scalar-relativistic r2SCAN gives the Na–K pair (neutral atoms, isolated) (lowest electronic state found, interaction energy divided by the bare nuclear Coulomb repulsion) (remark: not checked against measurements) a screening function at r = 1.5 Å of 0.00505, a screening function at r = 1.6 Å of 0.00376, a screening function at r = 1.8 Å of 0.00213, a screening function at r = 2 Å of 0.00126, a screening function at r = 2.2 Å of 0.000729 and a screening function at r = 2.4 Å of 0.000364.